First-principles data

compound & symmetry & system & theory & remark & result \\
\hline
clean Si(100)-p(2×2) with buckled dimers & - & surface Si atom (bonded to 3 Si, and to O of the adsorbate; 0.4 Å below the adsorbate-free surface's top heavy atom) beside intact adsorbed Cr(CO)6, θ = 0.85 nm⁻² & r2SCAN on r2SCAN+rVV10 geometries & less sure, as electrons probably drifted into a level that the hole pulls down & Bader charge of Si (with the core hole, counting its charge) -0.60 e \\
quartz (SiO2) & P3221, trigonal & substitutional carbon impurity at the silicon site paired with a substitutional nitrogen impurity at the oxygen site, defect charge of -1 & r²SCAN & - & Bader charge of Si (one atom 3.9 Å from the defect's centre) 3.23 e \\
pristine (0001) facet of β-phase Si3N4 & - & surface Si atom (bonded to 3 N; level with the adsorbate-free surface's top heavy atom) beside adsorbed atomic O, θ = 0.67 nm⁻² & r2SCAN on r2SCAN+rVV10 geometries & the surface is metastable, as it has a lower form; a bond of the surface opens & Bader charge of Si (ground state) 2.88 e; Bader charge of Si (with the core hole, counting its charge) 2.65 e \\
bare NiSi(010), in the setting Pnma, whose b is the shortest axis & - & surface Si atom (bonded to 4 Ni and Si, and to C of the adsorbate; 0.2 Å above the adsorbate-free surface's top heavy atom) beside reacted Pt(MeCp)Me3 (split into C8H13Pt (on Si) and CH3 (on Si)), coverage 0.89 per nm² & r2SCAN on r2SCAN+rVV10 geometries & the thin slab distorts; the surface is metastable, as it has a lower form; other products may be lower & Bader charge of Si (ground state) 0.94 e; Bader charge of Si (with the core hole, counting its charge) -0.01 e \\